diamond cubic Si, Sc_Si, total spin moment of 0 μB in the +1 charge state and 1 μB in the 0 charge state, with a metastable structure in the +1 charge state by HSE06 hybrid DFT (remark: a lower electronic state was found; one charge would lose its carrier to a band; other motions may carry the capture; one vibration describes it poorly; such barriers missed their lab check, and real ones can be far lower) -> Marcus barrier for electron capture in charge state +1 1.13 eV
cubic AlN in F-43m, no. 216, N-site P at the (111) ISF, charge state 0 by HSE06 on r²SCAN geometries (VASP) (remark: not checked against measurements) -> E_seg at the site nearest the fault plane, negative for binding 0.240 eV, ΔE_seg (most favorable site near the fault, negative = segregation favored) -0.045 eV
orthorhombic TiSi2 in Cmcm, no. 63, hydrogen trapped by the titanium vacancy by PBEsol on rescaled r²SCAN geometries (remark: not checked against measurements) -> log₁₀(N_vac/N_host) for a trapped H fraction of 0.5 at T = 100 °C -5.6, log₁₀(N_vac/N_host) for a trapped H fraction of 0.5 at T = 400 °C -3.1, log₁₀(N_vac/N_host) for a trapped H fraction of 0.5 at T = 800 °C -1.9
an O vacancy holding two H in amorphous In-Zn oxide (In:Zn = 5:1) by DD-PBE0 (remark: a learned potential made the glass; not checked against measurements) -> standard deviation over sites of the reaction energy per H for filling the vacancy from H2 gas, charge state +2 empty and 0 filled, Fermi level at the CBM 0.24 eV, standard deviation over sites of the reaction energy per H for filling the vacancy from H2 gas, charge state 0 empty and 0 filled, Fermi level at the CBM 0.55 eV
monoclinic HfO2 in P21/c, Sc on Hf's site, net spin 1 μB at charge 0 and 0 μB at charge -1 by DD-r²SCAN (remark: the same atoms are lower as another defect) -> transition level ε(0/−) measured from the VBM 1.07 eV, transition level ε(0/−) measured down from the CBM 5.51 eV
orthorhombic CuNi2Ti in Pmmn, no. 59, a < b setting by DFT (PBEsol) (remark: not checked against measurements) -> Sharvin conductance per unit area through the (001) plane 0.435 ×10¹⁵ S/m², Sharvin conductance per unit area through the (100) plane 0.790 ×10¹⁵ S/m², Sharvin conductance per unit area through the (010) plane 0.750 ×10¹⁵ S/m², Sharvin conductance per unit area through the (110) plane 0.722 ×10¹⁵ S/m², Sharvin conductance per unit area through the (101) plane 0.637 ×10¹⁵ S/m², Sharvin conductance per unit area through the (011) plane 0.566 ×10¹⁵ S/m²
cubic Cu in Fm-3m, no. 225, freestanding (100) thin film (t = 0.72 nm), 4 atomic planes, ordered array of 7.8 Cl adatoms per nm² on the upper surface, at 300 K, current flow in the [011] direction by r2SCAN meta-GGA (remark: not checked against measurements) -> G_ball/W 7.37 G₀/nm, Sharvin conductance per unit area 0.799 ×10¹⁵ S/m², ballistic conductance per unit area relative to bulk 0.680, electrical conductivity normalized to the bulk value for the same constant relaxation time 0.460, ballistic conductance normalized to the clean-film value in the same crystallographic direction 0.651
N-Ga2Al dangling bond near the polar Al0.25Ga0.75N/Si3N4 interfaces, 1.0 Å into the Al0.25Ga0.75N from interface 2, the N face, (000-1), of Al0.25Ga0.75N against Si3N4, total charge 0, reaction: N• + H2 → N-H + H by HSE06 hybrid DFT (remark: one path at one site in one model; the dangling bond's spin starts on another atom; the bonds that change differ from those named; the released atom ends up bonded, not free; an end point may not be fully relaxed; not checked against measurements) -> reaction energy for infinitely separated reactants and products 0.29 eV
hydrogen interstitial (H_i) in a-In-Ga-Zn-O with In:Ga:Zn = 2:2:1, O–(2 In, 1 Ga) sites, mean value by r2SCAN meta-GGA (remark: a learned potential made the glass; not checked against measurements) -> relative site energy versus the average O site (q = +1) -0.08 eV
Hf/N-terminated HfN(100) with adsorbed HfBr3 by optB88-vdW//rev-vdW-DF2 (remark: the same calculation in rev-vdW-DF2 missed its lab check on binding energies) -> harmonic Gibbs free energy of adsorption at 10 Pa and 200 °C -2.89 eV, harmonic Gibbs free energy of adsorption at 10 Pa and 300 °C -2.60 eV, harmonic Gibbs free energy of adsorption at 10 Pa and 400 °C -2.32 eV
Si–N bond cleavage by F⁻ in the silicon nitride cluster model Si(NH2)3-NHSiF3 in aqueous solution, microsolvated by 3 extra waters, 1 mol/L etchant, associative route by PBE0-D3(BJ)/SMD//B3LYP-D4 (remark: this method missed its lab check) -> G_rel of the reactant complex (RC) at 25 °C, with the infinitely separated reactants set to zero 21.2 kJ mol⁻¹, ΔG_TS1 relative to the sum of the isolated reactants (Si–F bond making, T = 25 °C) 57.0 kJ mol⁻¹, ΔG(INT) vs. separated reactants (adduct, 25 °C) 37.0 kJ mol⁻¹, free energy of the second transition state (Si–N bond breaking) relative to the isolated reactants at 25 °C 76.8 kJ mol⁻¹, ΔG of the product complex vs. separated reactants (25 °C) 21.8 kJ mol⁻¹
bare W(110), tetrakis(dimethylamido)hafnium adsorbed on a full inhibitor layer of methanethiol (bound by MeSH → CH3S* + ½ H2; 8.1 per nm²), less one molecule per cell,, 1.48 nm² cell by rev-vdW-DF2//r²SCAN+rVV10 (remark: not checked against measurements; the reference layer relaxed to a lower form) -> molecular ΔE_ads (negative for binding) -0.67 eV
amorphous In2O3 (a-In2O3), O atom (bonded to 4 In; 3.09 Å from the defect) at interstitial H (charge +1; as a hydroxyl; nearest metals In at 2.6 Å, In at 2.6 Å, In at 2.6 Å, In at 3.1 Å and In at 3.5 Å) by r2SCAN meta-GGA (remark: such values missed their lab check; a learned potential made the glass) -> ¹⁷O quadrupole coupling constant (C_Q) 3.19 MHz, quadrupolar asymmetry parameter ηQ 0.68
GeBr + I channel of gas-phase GeBrI dissociation by PBE0-D3(BJ)//ωB97X-D3(BJ) (remark: not checked against measurements) -> D_0 2.80 eV
cubic AlIr in Pm-3m, no. 221, N_i, alternative low-energy interstitial position, N with 4 Al and 2 Ir neighbours, 1.50 Å from the nearest Ir site of the perfect lattice by r2SCAN meta-GGA (remark: the real crystal is probably full of vacancies, unlike this ideal one) -> energy quantum of the softest of the three localised nitrogen vibrations with the host held fixed 35 meV, N vibrational energy ħω (middle of three modes, frozen host lattice) 44 meV, vibrational quantum hν of N in a rigid host (stiffest of three modes) 115 meV
the reaction Ta(CH3)4Cl* + H* → Ta(CH3)3Cl* + CH4* on Al-terminated Al3Ta(110) by optB88-vdW//rev-vdW-DF2 (remark: this method puts whole depositions too far uphill) -> reaction energy E_rxn, non-interacting separate adsorbates -1.34 eV
one Al atom on free-standing pristine monolayer 1H-MoS2, at 6% biaxial tension by r²SCAN+rVV10 (remark: not checked against measurements) -> penetration barrier through the sheet from the landing site 1.31 eV
monoclinic-phase HfO2(010) capacitor with W(110) electrodes and 5.6 excess O atoms per nm², O atom (bonded to 1 Al at 1.87 Å, 2 Hf at 2.06 to 2.15 Å and 1 W at 2.59 Å; bonded to the added Al; 1.7 Å into the monoclinic HfO2(010) from the electrode's outer plane) at Al on W's site (in the electrode's outer plane) in a stack by r²SCAN ΔSCF (remark: atoms' shifts narrowly missed their lab check; one small model of the interface) -> change in the same atom's O 1s binding energy on introducing the defect 0.00 eV
(102)[010] symmetric tilt grain boundary in WSi2 with the C11b structure by r2SCAN meta-GGA (remark: a lower structure may exist) -> distance from the center of the largest interstitial hole to the nearest nucleus 2.14 Å
Mg/Ti co-substituted wurtzite GaN with cation-site fractions of 8.33% Mg and 8.33% Ti, (0001) film, εxx = εyy = 0%, single SQS cell (Ga40Mg4Ti4N48) by r²SCAN+rVV10 -> average effective coordination number of N 3.9, mean bond length at N sites 1.950 Å
rearranged bare (010) surface of β-Ga2O3 after fluorine replaces 5.1 oxygen atoms per square nanometer in a ratio of 2 F to one O, surface area of 1.37 nm² per cell by r²SCAN+rVV10 (remark: a rebuilt layer, which a real surface needn't reach) -> highest occupied state of the slab's upper half relative to the vacuum level -8.56 eV, LUMO level of the upper half of the slab relative to vacuum -4.37 eV
clean Si(001)-2×1 with a single Ge atom at the nearest non-bonded equivalent surface site, reaction Si2H6(g) → Si2H5* + H* (dissociative adsorption) at the two atoms of one dimer (bare Si and bare Si), A = 2.36 nm² per surface cell by HSE06-D3(BJ)//r²SCAN+rVV10 (remark: not checked against measurements) -> E_ads before reaction (negative = bound) -0.83 eV, reaction energy relative to the separated reactants -2.66 eV
gaseous MoOCl(NEtMe)⁻, doublet, anion of: chloro(ethylmethylamido)oxomolybdenum by ωB97X-D3(BJ) -> Mo Hirshfeld charge 0.26 e, O Hirshfeld charge -0.46 e, Cl Hirshfeld charge -0.42 e, Hirshfeld charge of the ethylmethylamido group -0.38 e, Hirshfeld spin on Mo 0.89, Hirshfeld spin on O -0.01
P at the Ir(111)‖3C-SiC(111) coincidence interface, SiC being Si-terminated, ground-state interstitial site, one solute per 0.77 nm² of interface, 4:3 surface-cell match, rotation angle 30°, SiC under 1.9% and 1.9% in-plane strain by r2SCAN meta-GGA (remark: not checked against measurements; an idealized interface, with no sites tried inside the SiC) -> segregation energy from substitutional solution in bulk iridium (negative when the solute is bound) 0.23 eV